Calculated properties

| formula | space group | system | method | remark | result |
|---|---|---|---|---|---|
| Ga6Se3Te2S | - | 2D slab | PBE0@PBE | doubtful | electron affinity (EA) 2.99 eV |
| ordered Ba0.5Ca0.5TiO3 | Pmm2, No. 25 | Pb_Ca, 1/4 substitution | PBE | - | lattice constant a 3.885 Å; cell parameter along the b axis 7.777 Å; c-axis length 4.403 Å; average distance from the impurity site to the 4 nearest atoms 2.504 Å; change in average atomic volume 1.222 % |
| γ-Ba4Ta2O9 | P63/m, No. 176 | - | LDA+U | - | calculated largest E_g near the Fermi energy 4.012 eV; calculated HOMO-LUMO energy gap ΔE_HL 4.012 eV |
| CdSiCTe | R3m, No. 160 | (11-20) surface plane, slab thickness = 7.8 Å | r²SCAN | - | ionization energy 5.22 eV |
| ordered K2Se2.5S0.5 | Cm, No. 8 | - | PBEsol | - | calculated band gap 0.69 eV |
| Li8S3O | Pm-3m | - | PBEsol | - | volume per atom 13.2 A^3/atom |
| Pt6GeSi5 | Pm, No. 6 | - | r²SCAN | doubtful: it includes the strain energy of another functional's geometry | enthalpy of formation -0.57 eV per atom |
| ordered W0.5Mo0.5Ge0.5Si1.5 | P4mm, No. 99 | neutral V_Si (next to 1 Ge, 1 Mo, 4 Si and 4 W), 24 atoms per supercell | PBE | - | density of electronic states g(E) within roughly 0.4 eV on either side of the Fermi level 0.335 states/eV per atom |
| MoFeAl6 | C2/m, No. 12 | - | LDA | doubtful: it includes the strain energy of another functional's geometry | enthalpy of formation -0.21 eV per atom |
| BaSrIn2O5 | Cc | La substituting for Ba, 1 in 4 | PBE | doubtful | substitutional energy -1.05 eV |
| Cd5HgS5Se | P3m1, No. 156 | neutral V_Cd (site 1 of 5), 36 atoms per supercell | PBEsol | - | average nearest-neighbor outward relaxation at the defect site -0.109 Å; greatest distance moved by any host atom 0.182 Å |
| PdNi | R-3m, No. 166 | (10-10) surface plane, slab thickness = 3.8 Å | PET-OMat-S (machine-learned potential) | - | surface energy σ 1.69 J/m^2 |